According to LDA, 2H-tin(IV) sulfide ((0001) in-plane biaxial strain of -1%) has a hole mass (harmonic mean over directions) of 0.656 m_e, an energy relative to the unstrained cell of 2.155 meV/atom and a mean in-plane stress, positive in tension of -1.629 GPa.
At the GGA-PBEsol level, TiSiC2 in P3m1 shows a hole mass (harmonic mean over directions) of 0.335 m_e, a shear modulus (Hill average) of 77.90 GPa, a Young's modulus (Hill average) of 204.2 GPa, an elastic constant C11 of 345.9 GPa and an elastic constant C12 of 131.2 GPa.
At the LDA level, oldhamite (calcium sulphide) shows a hole mass (harmonic mean over directions) of 0.446 m_e.
At the GGA-PBEsol level, delafossite copper(I) gallium oxide in R-3m (remark: doubtful) shows a hole mass (harmonic mean over directions) of 1.563 m_e.
According to r²SCAN, B1 caesium fluoride ((001) in-plane biaxial strain of -3%) has a hole mass (harmonic mean over directions) of 1.688 m_e and a mean in-plane stress, positive in tension of -2.234 GPa.
According to GLLB-SC, beryllium zinc sulfide (BeZn2S3) in P3m1 ((10-10) in-plane biaxial strain of +3%, no out-of-plane cell relaxation) has a hole mass (harmonic mean over directions) of 0.501 m_e.
At the rSCAN level, cristobalite-like germanium(IV) selenide in I-42d shows a hole mass (harmonic mean over directions) of 0.480 m_e.
According to SCAN, InScN2 in R3m has a hole mass (harmonic mean over directions) of 0.914 m_e.
According to GGA-PBEsol, rocksalt table salt in Fm-3m (P = 8 GPa) has a hole mass (harmonic mean over directions) of 1.032 m_e.
Measurements on unstrained GaAs (F-43m) find a hole mass of 0.5 m_e (298 K). At the WC level, cubic gallium(III) arsenide ((111) in-plane biaxial strain of -1.5%) shows a hole mass (harmonic mean over directions) of 0.074 m_e.
At the r²SCAN level, Al4AsP3 in P-43m shows a hole mass (harmonic mean over directions) of 0.335 m_e and an energy of mixing from AlAs and AlP in the F-43m structure of 5.273 meV/atom.
At the GGA-PBE level, cubic BaF2 in Fm-3m (at 5 GPa) (remark: doubtful) shows a hole mass (harmonic mean over directions) of 3.680 m_e.
According to r²SCAN, yttrium gallium nitride (YGaN2) in P-4m2 ((001) in-plane biaxial strain of -1%) has a hole mass (harmonic mean over directions) of 1.395 m_e, an energy relative to the unstrained cell of 1.403 meV/atom and a mean in-plane stress, positive in tension of -1.428 GPa.
At the GGA-PBEsol level, cadmium magnesium nitride (CdMg2N2) in P-3m1 (remark: doubtful) shows a hole mass (harmonic mean over directions) of 1.073 m_e.
At the GLLB-SC level, hexagonal trisodium antimonide shows a hole mass (harmonic mean over directions) of 0.452 m_e.
Experiment gives GaP (cubic, F-43m) at ambient pressure a hole mass of 0.6 m_e. At the MS2 level, 3C-gallium(III) phosphide (P = 8 GPa) shows a hole mass (harmonic mean over directions) of 0.248 m_e.
In experiments on ZnTe (F-43m), the hole mass is 0.65 m_e (298 K), the shear modulus is 23.5 GPa, the Young's modulus is 61.1 GPa, the C11 is 71.3 GPa (cubic) and the C12 is 40.8 GPa (zincblende, 298 K). At the GGA-PBEsol level, zincblende zinc telluride shows a hole mass (harmonic mean over directions) of 0.184 m_e, a shear modulus (Hill average) of 24.15 GPa, a Young's modulus (Hill average) of 62.74 GPa, an elastic constant C11 of 72.93 GPa and an elastic constant C12 of 41.61 GPa.
According to GGA-PBEsol, Ba4SeS3 in Pm-3m has a hole mass (harmonic mean over directions) of 0.501 m_e, a shear modulus (Hill average) of 25.19 GPa, a Young's modulus (Hill average) of 63.66 GPa, a highest zone-centre vibration of the computed cell of 161.5 cm⁻¹, an energy of mixing from BaS and BaSe in the Fm-3m structure of 9.603 meV/atom and a Poisson's ratio (Hill average) of 0.264.
Experimentally, CdTe (F-43m) has a hole mass of 0.72 m_e. At the PW91 level, zinc-blende CdTe in F-43m shows a hole mass (harmonic mean over directions) of 0.147 m_e.
At the GGA-PBEsol level, zinc-blende AlAs in F-43m shows a hole mass (harmonic mean over directions) of 0.231 m_e.
At the GLLB-SC level, vacancy-ordered double perovskite cesium hexachlorostannate(IV) in Fm-3m (P = 1.5 GPa) (remark: doubtful) shows a hole mass (harmonic mean over directions) of 1.631 m_e.
At the mBJ level, stishovite (SiO2) in P42/mnm shows a hole mass (harmonic mean over directions) of 1.436 m_e.
According to r²SCAN, BAl2As2Sb in I-4m2 (remark: doubtful) has a hole mass (harmonic mean over directions) of 0.339 m_e.
According to GGA-PBEsol, CdBeSSe in P3m1 has a hole mass (harmonic mean over directions) of 0.352 m_e, a shear modulus (Hill average) of 25.32 GPa, a Young's modulus (Hill average) of 66.98 GPa, an elastic constant C11 of 83.97 GPa and an elastic constant C12 of 43.64 GPa.
At the GGA-PBE level, indium aluminum phosphide (InAlP2) in P-4m2 shows a hole mass (harmonic mean over directions) of 0.244 m_e.
According to rSCAN, rock-salt NaBr in Fm-3m has a hole mass (harmonic mean over directions) of 1.041 m_e.
At the LAK level, ceria (cerium(IV) oxide) in Fm-3m (+1% uniaxial deformation along [111]) (remark: doubtful) shows a hole mass (harmonic mean over directions) of 1.506 m_e.
According to GGA-PBEsol, B2NP in I-42d (+1.5% biaxial strain in the (110) plane) has a hole mass (harmonic mean over directions) of 0.576 m_e, a shear modulus (Hill average) of 215.1 GPa, a Young's modulus (Hill average) of 486.4 GPa, an energy relative to the unstrained cell of 7.090 meV/atom and a mean in-plane stress, positive in tension of 8.792 GPa.
At the GGA-PBE level, rocksalt calcia (-1.6% uniaxial deformation along [111]) shows a hole mass (harmonic mean over directions) of 0.871 m_e, an energy relative to the unstrained cell of 2.109 meV/atom and a uniaxial stress, positive in tension of -2.856 GPa.
At the r²SCAN level, SiGeO4 in I41md shows a hole mass (harmonic mean over directions) of 1.263 m_e and an energy of mixing from GeO2 and SiO2 in the P42/mnm structure of 26.42 meV/atom.
At the LDA level, BAl2P2As in I-4m2 shows a hole mass (harmonic mean over directions) of 0.293 m_e, a shear modulus (Hill average) of 56.24 GPa, a Young's modulus (Hill average) of 142.3 GPa, an elastic constant C11 of 184.6 GPa and an elastic constant C12 of 36.55 GPa.
When SiC (6H, P63mc) at ambient pressure is measured, the hole mass is 1 m_e (single overall value). According to mBJ, carborundum in P3m1 (P = 2.5 GPa) has a hole mass (harmonic mean over directions) of 0.577 m_e.